Simulation summary

With r²SCAN-D4/SMD//B3LYP-D4 with no outer waters, we obtain for the aqueous equilibrium [Ga(H2O)6]³⁺ + C2H4O7P2⁴⁻ ⇌ [Ga(C2H5O7P2)(OH)(H2O)2]⁻ + 3 H2O (ligand, in any protonation state: 1-hydroxyethane-1,1-diphosphonate) (remark: the same calculation in ωB97M-V/SMD missed its lab check; the method's mean absolute error on like measurements is 8.8 log units) a log10 of the binding constant at 25 °C of 52.0.